Calculated properties

orthorhombic AlCu<sub>3</sub> (Pmm2) | RPBE (remark: doubtful: it includes the strain energy of another functional's geometry) | formation energy: -0.11 eV/atom; vs observed: AlCu3 (phase not stated): formation enthalpy = -16.8 kcal/mol, or -0.182 eV/atom (298 K)
Sr2Ca2Sb2O (Imm2) | DFT (r2SCAN) | formation energy: -1.82 eV/atom
PbSrTi2O6 (P4/mmm) | DFT-PBEsol | formation energy: -2.84 eV/atom
orthorhombic ZrHfSiGe (Pmm2) | DFT (LDA) | formation energy: -0.60 eV/atom
trigonal MgZnO<sub>2</sub> (P3m1) | DFT-PBEsol | formation energy: -2.07 eV/atom
rhombohedral LAO (LaAlO<sub>3</sub>) (R3m) | DFT (r2SCAN) | formation energy: -3.32 eV/atom; vs observed: LaAlO3 (perovskite, R-3c): formation enthalpy = -1801.6 kJ/mol (298 K)
ZrHfO4 (Pnc2) | MS2 (remark: doubtful: it includes the strain energy of another functional's geometry) | formation energy: -3.51 eV/atom
Sn3SiO8 (R-3) | DFT-PBE | formation energy: -1.70 eV/atom
hexagonal K<sub>5</sub>NaSe<sub>3</sub> (P-62m) | DFT-PBE | formation energy: -0.94 eV/atom
tetragonal ZrBrCl (P4/nmm) | TPSS (remark: doubtful: it includes the strain energy of another functional's geometry) | formation energy: -0.88 eV/atom
tetragonal Mg<sub>3</sub>ZnTe<sub>4</sub> (P-4m2) | PET-OMat-S (machine-learned potential) | formation energy: -0.77 eV/atom
HfTaCSi (R3m) | DFT (r2SCAN) | formation energy: -0.58 eV/atom